DFT results

* polar orthorhombic (Pca21) ZrO2 with La on 6.25% of the cation sites and compensating vacancies on 1.56% of the O sites, (001) film at +2% biaxial strain, one quasi-random Zr30La2O63 cell, uniform polarization reversal through the tetragonal structure: r2SCAN+rVV10 (remark: not checked against measurements) ΔE$_{sw}$ (switching barrier) 36.4 meV per formula unit, energy of the switched state relative to the initial state, with the dopant sites unchanged 33.7 meV per formula unit, spontaneous polarisation along c, taken as half the switched charge 35.3 μC cm⁻²
* ZnO (zinc oxide) in P6$_{3}$mc, Na on Zn's site at the threading mixed (a+c) dislocation, slip vector 1/3⟨11-23⟩, slip plane (1$\bar{1}$00), line sense [0001], minimum-energy core found, single defect in a cell 10.4 Å long along the line: r²SCAN shortest interatomic distance from Na in the bulk crystal (charge state -1) 2.19 Å, Lowdin charge of Na, bulk defect in charge state -1 0.68 e
* amorphous In-Ga oxide (In:Ga = 1:2), H atom (of a hydroxyl; nearest O at 0.986 and 1.70 Å; its O has Ga at 1.90 Å (which has 4 O), Ga at 2.15 Å (6 O), In at 2.59 Å (5 O)) at interstitial H (charge +1; as a hydroxyl; nearest metals Ga at 2.3 Å, Ga at 2.7 Å, In at 2.7 Å, Ga at 2.8 Å and Ga at 2.9 Å): HSE06 on r2SCAN geometries (remark: such values missed their lab check, which had only other elements; a learned potential made the glass; includes a lasting rearrangement of the glass) ²H quadrupole coupling C_Q (eQV_zz/h) 0.228 MHz, asymmetry parameter η of the electric field gradient tensor 0.09
* (0001)-oriented β-Si$_{3}$N$_{4}$ with 6.0 F per nm² and 6.0 NH per nm², C atom (bonded to 3 H and C; 2.6 Å above the adsorbate-free surface's top heavy atom; one of 2 alike) of intact adsorbed AlEt3, at a coverage of 0.67/nm²: r2SCAN+rVV10 (remark: at best metastable, as a reacted form is lower) bonded C–H distance 1.09 Å, C–C bond length 1.53 Å
* zircon-type hafnium silicate, vanadium at the Hf position, charge 0, spin 1/2, about D2d symmetry, nucleus: O with 1 Si at 1.63 Å, 1 Hf at 2.11 Å and 1 V at 2.17 Å, 2.17 Å from the atom with the most spin, mean of 4 alike: PBEsol on HSE06 geometries ¹⁷O isotropic hyperfine coupling constant 3.67 MHz, uniaxial hyperfine constant b of the oxygen-17 nucleus (A∥ = a + 2b) 2.84 MHz, ¹⁷O quadrupole coupling constant 3.75 MHz, local spin population from Voronoi analysis -0.017 electrons
* 2H-aluminum nitride, Pt$_\text{Al}$, charge +2, spin 1/2, about Cs symmetry, nucleus: N with 4 Al at 1.86 to 1.91 Å, 4.78 Å from the atom with the most spin, mean of 2 alike: r2SCAN on HSE06 geometries ¹⁴N quadrupole coupling constant e²qQ/h 0.05 MHz, local spin population from Voronoi analysis 0.022 electrons
* Ru2Al3 in I4/mmm, S migration by the interstitial mechanism, in the fastest direction, within the (001) plane, under 1 bar of S2, as if the solution stayed dilute and no compound formed: r2SCAN+rVV10 + harmonic transition-state theory on rescaled r2SCAN geometries and vibrations (remark: not checked against measurements) base-10 logarithm of the permeability in atoms per meter per second at 100 °C -36.0, base-10 logarithm of the permeability in atoms per meter per second at 400 °C -12.5, base-10 logarithm of the permeability in atoms per meter per second at 800 °C -1.5
* a-GaZnO (Ga:Zn = 1:5), O atom (of a hydroxyl; neighbours Zn at 2.02 Å (which has 4 O), Zn at 2.06 Å (5 O), Zn at 2.06 Å (4 O); H at 0.975 Å; 0.97 Å from the defect) at interstitial H (charge +1; as a hydroxyl; nearest metals Zn at 2.4 Å, Zn at 2.4 Å, Zn at 2.5 Å, Zn at 2.6 Å and Zn at 2.8 Å), spectral broadening 1 eV, measured ZnO peak used as the energy calibration standard: r2SCAN with half a core hole (remark: not checked against measurements; a learned potential made the glass; includes a lasting rearrangement of the glass) O K-edge absorption cross section at the 1st of 2 peaks 1.68 Mb, oxygen K-edge photoabsorption cross section at peak 2 of 2 0.56 Mb
* Ir (iridium) in Fm$\bar{3}$m, cleavage through a sheet of Bi on Ir sites in the (111) plane, bismuth sheet concentration 3.91/nm², equivalent to 1 in every 4 primitive planar cells, neutral supercell, split at an interlayer distance of 2.22 Å: r²SCAN energy per unit area to pull the two halves far apart without relaxation 3.762 J m⁻²
* amorphous In-Ga oxide (In:Ga = 1:1), O atom (bonded to 2 In and 2 Ga; 3.00 Å from the defect) at interstitial H (charge -1; as a hydroxyl; nearest metals In at 2.4 Å, Ga at 2.6 Å, In at 2.8 Å, Ga at 3.1 Å and Ga at 3.3 Å): r²SCAN (remark: such values missed their lab check; a learned potential made the glass; metals trap two of the electrons, and in HSE06 such forms are almost never as stable as charge +1) ¹⁷O QCC (C_Q) -2.59 MHz, asymmetry parameter η of the electric field gradient tensor 0.75
* InF$_{3}$(01$\bar{1}$2), ligand transfer F* + SiCl2(CH3)2 → Cl* + SiFCl(CH3)2, which hands Cl to a top In atom (originally bonded to 6 F), periodic surface cell, 1.17 nm² in area: HSE06-D3(BJ)//r2SCAN+rVV10 (remark: not checked against measurements) lowest bound-state energy found, referenced to the separated reactants -1.41 eV, reaction energy from the most strongly bound state found to the separated products 0.60 eV
* ferroelectric Pca2_1 Hf$_{0.5}$Zr$_{0.5}$O$_{2}$(111) film sandwiched between Ru(0001) electrodes under short-circuit conditions, 6 cation planes thick, ordered alloy, hcp Ru strained to fit the film, abrupt single-domain model, polarization counted from cubic fluorite, with Mg in place of all the outermost cations and 1 O removed for each outermost cation at its top interface, polarized toward the top interface, planes counted from the interface that the polarization points away from: r2SCAN+rVV10 (remark: not checked against measurements) out-of-plane component of the cation–anion relative polar displacement for cation layer 1 0.16 Å, out-of-plane component of the cation–anion relative polar displacement for cation layer 2 0.19 Å, out-of-plane component of the cation–anion relative polar displacement for cation layer 3 0.18 Å, out-of-plane component of the cation–anion relative polar displacement for cation layer 4 0.17 Å, out-of-plane component of the cation–anion relative polar displacement for cation layer 5 0.15 Å
* CoAl (cobalt aluminide) in Pm$\bar{3}$m, randomly placed Al vacancies, 11.8 per 100 lattice sites, i.e. 24% of the Al sublattice, ferromagnetic initialization: PBEsol (remark: not fully relaxed) mean absolute local magnetic moment 0.19 Bohr magnetons, largest local magnetic moment magnitude 1.69 Bohr magnetons
* amorphous SiO2 with 4.1 OH per nm², band of the symmetric C-H stretch of CH2 bonded to C and N (one mode per cell) at the reacting site after the step O-H* + (O)2Hf(NEtMe)2* → (O)3Hf(NEtMe)* + HNEtMe (earlier: Hf(NEtMe)4 binds at O-H and loses NEtMe as HNEtMe, then the grafted group loses NEtMe as HNEtMe to another O-H), 1.5 nm² cell: PBEsol (remark: not checked against measurements; one small patch, and a learned potential made the glass; the product may have lower forms; rough, from few k-points) infrared intensity per cell, sum of the two in-plane polarizations 34 km/mol
* Al3Ti in I4/mmm, free-standing 1.33 nm diameter [110] nanowire, D022 structure, 48 atoms per repeat, as Al36Ti12: r²SCAN (remark: magnetic here, unlike the bulk, perhaps spuriously) Fermi-level DOS per atom 0.517 states/(eV atom)
* zinc-blende Ge$_{0.5}$Si$_{0.5}$, C$_\text{i}$, modeled as ordered, spin-1/2 defects of charge +1 at 1 × 10²⁶ m⁻³, scattering by free carriers omitted: PBEsol (partly with r2SCAN force constants) + T-matrix and Boltzmann transport (remark: the same calculation in r2SCAN missed its lab check on dopants that give free carriers; leaves out scattering by the defect's spin or reorientation; from a small supercell, whose images affect the defect strongly; the real, disordered material conducts heat much less well) κ$_{L}$ (300 K, boundary MFP 20 nm) 7.04 W m⁻¹ K⁻¹, κ$_{L}$ (300 K, boundary MFP 100 nm) 13.3 W m⁻¹ K⁻¹, κ$_{L}$ (300 K, boundary MFP 1000 nm) 21.3 W m⁻¹ K⁻¹